Task: estimate the MACE-MPA-0 (machine-learned potential) result for Mg₂Cd₂S₃Se in P4/mmm, No. 123 (remark: without LO-TO splitting).
Answer: highest zone-center phonon 247 cm⁻¹

Task: estimate the PET-OMat-S (machine-learned potential) result for MnFeGe₂ in P4/mmm, No. 123 (remark: without LO-TO splitting).
Answer: highest zone-center phonon 278 cm⁻¹

Q: What does SevenNet-l3i5 (machine-learned potential) give for NbRh2 in P63/mmc (remark: without LO-TO splitting)?
A: The highest zone-center phonon is 362 cm⁻¹.

Q: What does r²SCAN give for ZrV5 in Cmmm (remark: without LO-TO splitting)?
A: The highest zone-center phonon is 266 cm⁻¹.

Q: What does r²SCAN give for CoNi₃Se₄ in P4̄3m, No. 215 (remark: without LO-TO splitting)?
A: The highest zone-center phonon is 282 cm⁻¹.

Task: estimate the PET-OMat-S (machine-learned potential) result for HfCr₄In₃ in P4/mmm, No. 123 (remark: without LO-TO splitting).
Answer: highest zone-center phonon 199 cm⁻¹

Q: What does SevenNet-l3i5 (machine-learned potential) give for Ru₂CuAl₃ in P4/mmm, No. 123 (remark: without LO-TO splitting)?
A: The highest zone-center phonon is 387 cm⁻¹.

Task: estimate the GGA-PBEsol result for Rb2Sn2AsBi in P3m1 (remark: without LO-TO splitting).
Answer: highest zone-center phonon 188 cm⁻¹

Q: What does HSE12s give for CaCu₂Al in R3̄m, No. 166 (remark: without LO-TO splitting)?
A: The highest zone-center phonon is 311 cm⁻¹.

Task: estimate the PET-MAD-S 1.6 (machine-learned potential) result for TaW7 in Immm (remark: without LO-TO splitting).
Answer: highest zone-center phonon 198 cm⁻¹

Q: What does PET-OMat-S (machine-learned potential) give for CdSn₂Se₂Te in I4/mmm, No. 139 (remark: without LO-TO splitting)?
A: The highest zone-center phonon is 104 cm⁻¹.

Task: estimate the GGA-PBEsol result for BeHg₃S₂Te₂ in R3m, No. 160 (remark: without LO-TO splitting).
Answer: highest zone-center phonon 577 cm⁻¹

Q: What does GGA-PBEsol give for Co₄ZnGa₃ in P4/mmm, No. 123 (remark: without LO-TO splitting)?
A: The highest zone-center phonon is 276 cm⁻¹.

Task: estimate the GGA-PBEsol result for Ti₂MoRuN₄ in P6̄m2, No. 187 (remark: without LO-TO splitting).
Answer: highest zone-center phonon 621 cm⁻¹

Task: estimate the PET-OMAD-S+D3(BJ) (machine-learned potential) result for OsO₂F₄ in P6₁, No. 169 ((0001) biaxial strain, ε = +1%) (remark: without LO-TO splitting).
Answer: highest zone-center phonon 1006 cm⁻¹

Task: estimate the PET-OMat-S (machine-learned potential) result for Al₄Fe₂IrRh in P4/mmm, No. 123 (remark: without LO-TO splitting).
Answer: highest zone-center phonon 373 cm⁻¹

Q: What does PET-OMat-S (machine-learned potential) give for TiFeNiGa in F4̄3m, No. 216 (remark: not the ground state; without LO-TO splitting)?
A: The highest zone-center phonon is 261 cm⁻¹.

Task: estimate the GGA-PBEsol result for Sr₅Cu in P4/mmm, No. 123 (remark: without LO-TO splitting).
Answer: highest zone-center phonon 123 cm⁻¹

Task: estimate the HSE result for Pd₂CuSn in P4/mmm, No. 123 (external pressure of 6 GPa) (remark: without LO-TO splitting).
Answer: highest zone-center phonon 217 cm⁻¹

Task: estimate the GGA-PBEsol result for Cd3BeSSe3 in P3m1 (remark: without LO-TO splitting).
Answer: highest zone-center phonon 527 cm⁻¹

Q: What does MACE-MPA-0 (machine-learned potential) give for Co₃Mo₂Al in P4/mmm, No. 123 (remark: without LO-TO splitting)?
A: The highest zone-center phonon is 340 cm⁻¹.

Q: What does MACE-MPA-0 (machine-learned potential) give for Ta₂Co₈NiGa in P3m1, No. 156 (remark: without LO-TO splitting)?
A: The highest zone-center phonon is 340 cm⁻¹.

Task: estimate the GGA-PBEsol result for cubic antiperovskite Ba₃SnO (+1.5% [001] uniaxial strain) (remark: without LO-TO splitting).
Answer: highest zone-center phonon 171 cm⁻¹

Task: estimate the SevenNet-l3i5 (machine-learned potential) result for BaPbSn₂O₆ in Amm2, No. 38 (remark: without LO-TO splitting).
Answer: highest zone-center phonon 671 cm⁻¹